Simulation summary

GeTaO4 (space group Cmcm)
functional: r²SCAN
ρ_calc: 6.61 g/cm³
energy above the lowest-energy combination of other phases: 55 meV per atom
cohesive energy Ec: 6.30 eV/atom

Pt₂ZrSe₄ (space group P2₁/m)
functional: r2SCAN+rVV10
ρ_calc: 9.43 g/cm³
energy above the lowest-energy combination of other phases: 37 meV per atom
cohesive energy Ec: 5.01 eV/atom
N(EF): 0.00 per eV per atom

Cs15V(PO4)4Se4 (space group I-4)
functional: r²SCAN
ρ_calc: 4.31 g/cm³
cohesive energy Ec: 4.18 eV/atom

RhNb₂O₇ (space group P1)
functional: r2SCAN+rVV10
ρ_calc: 4.94 g/cm³
energy above the lowest-energy combination of other phases: 130 meV per atom
cohesive energy Ec: 6.15 eV/atom

Cu₂BeO₃ (space group Cmc2₁)
functional: r2SCAN+U
ρ_calc: 5.40 g/cm³
energy above the lowest-energy combination of other phases: 174 meV per atom

MgSb₅ (space group C2/m)
functional: r2SCAN+rVV10
ρ_calc: 5.92 g/cm³
energy above the lowest-energy combination of other phases: 131 meV per atom
cohesive energy Ec: 2.64 eV/atom
N(EF): 0.31 per eV per atom

TiVO₄(NO₃) (space group Pbca)
functional: r2SCAN+rVV10
ρ_calc: 2.72 g/cm³
energy above the lowest-energy combination of other phases: 37 meV per atom
cohesive energy Ec: 5.40 eV/atom

BaZnSbTe₄ (space group C2/m)
functional: r²SCAN
ρ_calc: 5.20 g/cm³
energy above the lowest-energy combination of other phases: 54 meV per atom
cohesive energy Ec: 2.94 eV/atom

BaPtTe₂ (space group P4/mbm)
functional: r²SCAN
ρ_calc: 7.81 g/cm³
cohesive energy Ec: 4.25 eV/atom

Y₂ScO₃N (space group R3m)
functional: r²SCAN
ρ_calc: 4.87 g/cm³
energy above the lowest-energy combination of other phases: 118 meV per atom
cohesive energy Ec: 6.92 eV/atom

Ag₃Fe₃Ga₂O₃F₁₂ (space group R32)
functional: r²SCAN
ρ_calc: 4.87 g/cm³
cohesive energy Ec: 4.16 eV/atom

NiIn4C2 (space group C2/m)
functional: r2SCAN+rVV10
ρ_calc: 6.86 g/cm³
energy above the lowest-energy combination of other phases: 51 meV per atom
cohesive energy Ec: 4.46 eV/atom
N(EF): 0.31 per eV per atom

alpha-quartz-type FePO4 (space group P3121)
functional: r2SCAN+U
ρ_calc: 3.02 g/cm³
energy above the lowest-energy combination of other phases: 16 meV per atom
experimental value: density 3.02 g/cm³ (α, trigonal)

K₃MnGa₂O₆(OH)₄ (space group C2)
functional: r²SCAN
ρ_calc: 2.85 g/cm³
energy above the lowest-energy combination of other phases: 49 meV per atom
cohesive energy Ec: 4.05 eV/atom

cubic CsGeI3 (space group Pm-3m)
functional: r²SCAN
ρ_calc: 4.64 g/cm³
energy above the lowest-energy combination of other phases: 19 meV per atom
cohesive energy Ec: 2.58 eV/atom

SnOS (space group I4/m)
functional: r2SCAN+rVV10
ρ_calc: 5.29 g/cm³
energy above the lowest-energy combination of other phases: 82 meV per atom
cohesive energy Ec: 4.29 eV/atom
experimental value: SnOS (phase not stated): density 5.31 g/cm³ (experimental, not X-ray)

MgV8O20 (space group Pm)
functional: r2SCAN+rVV10
ρ_calc: 3.53 g/cm³
energy above the lowest-energy combination of other phases: 45 meV per atom
cohesive energy Ec: 5.95 eV/atom
N(EF): 0.24 per eV per atom

alpha-zinc phosphate (space group C2/c)
functional: r²SCAN
ρ_calc: 3.83 g/cm³
energy above the lowest-energy combination of other phases: -20 meV per atom
cohesive energy Ec: 4.74 eV/atom
experimental value: density 3.83 g/cm³ (monoclinic)

UNb₃ (space group P2₁/m)
functional: r²SCAN
ρ_calc: 11.45 g/cm³
energy above the lowest-energy combination of other phases: 23 meV per atom
cohesive energy Ec: 6.17 eV/atom
N(EF): 1.16 per eV per atom

La₁₂Ni₇ (space group Im3̄)
functional: r²SCAN
ρ_calc: 6.83 g/cm³
energy above the lowest-energy combination of other phases: 44 meV per atom
cohesive energy Ec: 4.37 eV/atom
N(EF): 0.70 per eV per atom

In₂GeO₂ (space group P4̄2₁m)
functional: r²SCAN
ρ_calc: 5.69 g/cm³
energy above the lowest-energy combination of other phases: 12 meV per atom
cohesive energy Ec: 4.10 eV/atom

TiCO₃ (space group Cmmm)
functional: r2SCAN+U+rVV10
ρ_calc: 3.24 g/cm³
energy above the lowest-energy combination of other phases: 272 meV per atom
N(EF): 0.16 per eV per atom

ZnTaN₂ (space group Fd3̄m)
functional: r²SCAN
ρ_calc: 10.86 g/cm³
energy above the lowest-energy combination of other phases: 299 meV per atom
cohesive energy Ec: 5.35 eV/atom
N(EF): 0.29 per eV per atom

Sb₄Se₅S (space group P3̄m1)
functional: r2SCAN+rVV10
ρ_calc: 5.67 g/cm³
energy above the lowest-energy combination of other phases: 102 meV per atom
cohesive energy Ec: 2.97 eV/atom